Simulation summary

| formula | space group | case | method | remark | result |
|---|---|---|---|---|---|
| 4H-SiC | P63mc | Mg on Si's site next to interstitial F, 4H polytype, charge 0, spin 1/2, on the quasi-cubic site of Si, about Cs symmetry, nucleus: C with 4 Si at 1.87 to 1.90 Å, 2.8 Å from the atom with the most spin, mean of 2 alike | r2SCAN on HSE06 geometries | - | Voronoi spin population of the atom 0.049 electrons |
| N2O* dissociation to NO* + N* on CO/Mo(110) with 10.7 CO species/nm² | - | slab cell with a surface area of 1.12 nm² | r2SCAN+rVV10//rev-vdW-DF2 | the same calculation in rev-vdW-DF2 missed its lab check on clean surfaces' barriers; the barrier may be too high, as the path starts above the reactants' lowest state; the clean surface's value is doubtful | difference in gas-referenced transition-state energy between the covered and clean surfaces (covered − clean) 1.74 eV |
| amorphous-phase Zr2Al2O7 | - | one Ar atom, at one cell's bottleneck, in a ring of 4 Al, 1 Zr and 5 O atoms, centred 2.17 Å from the nearest atom of the undisturbed glass, closest contact Ar to O 2.39 Å | r2SCAN on r2SCAN+rVV10 geometries | not checked against measurements; a learned potential made the glass; bonds of the glass change; a lower path may be missing | gas permeation barrier, taken as the maximum insertion energy along the easiest path through the glass with respect to the free gas 5.56 eV; percolation barrier for diffusion through the glass, measured from the deepest site 4.16 eV |
| bare Al(111) | - | C atom (in C8H13Pt; bonded to H, 2 C and Pt; one of 4 alike) of the adsorbed product of the step Pt(MeCp)Me3 → Pt(MeCp)Me2* + Me*, coverage 0.91 per nm² | r2SCAN+rVV10 | the product may have lower forms | d(C–H) 1.08 angstrom; smallest bonded C–C distance 1.42 angstrom; largest bond length d(C–C) 1.43 angstrom; d(C–Pt) 2.33 angstrom; height relative to the topmost heavy atom of the surface before adsorption 3.4 angstrom |
| Ge:Be (Fd-3m, 3.12 at.% substitutional, N_Be = 1.4×10²¹ cm⁻³) | - | neutral dopants on a regular lattice, r2SCAN cell of the dopant-free crystal, SOC off, L valley used for the CBM | DFT (r2SCAN) | the same calculation in HSE06 missed its lab check | optical band gap widening 1.367 eV; hole conductivity effective mass 0.361 m₀; bare plasma energy 3.23 eV |
| bare AlN(10-10) surface | - | F atom (bonded to Al of the surface; the higher in binding energy of 2 such) of reacted MoF6 (split into F4Mo (on Al and N) and 2 × F (on Al)), surface coverage 1.08 nm⁻² | PBEsol ΔSCF on r2SCAN+rVV10 geometries | not checked against measurements; other products may be lower | chemical shift ΔE_b of the fluorine 1s binding energy relative to fluorine bonded to molybdenum in MoF6 vapour -3.86 eV |
| a bilayer of SnSSe (Se-Sn-S from the bottom) on SnS2 sliding from AbC AbC to AbC BcA stacking | - | sites lettered from the bottom, anions in capitals, strained to a common lattice | HSE06-D3(BJ) on r2SCAN+rVV10 geometries | not checked against measurements | Δ(V_vac,top − V_vac,bottom) -29.3 mV; 2D switchable OOP polarization (half the absolute change in dipole moment per area) 0.130 pC/m |
| gas-phase reaction WCl5 + PH3 → W(PH2)Cl4 + HCl | - | - | PW6B95-D3(BJ)//ωB97X-D3(BJ) | the same calculation in ωB97M-V missed its lab check on activation energies; strong spin-orbit coupling is left out | ΔH‡ (298 K, doublet path, vs. separated reactants) 64.4 kJ/mol |